Computed values

Mg2CdZnSe2S2 (Cm, #8)
functional: r2SCAN
E_f: -1.2 eV atom⁻¹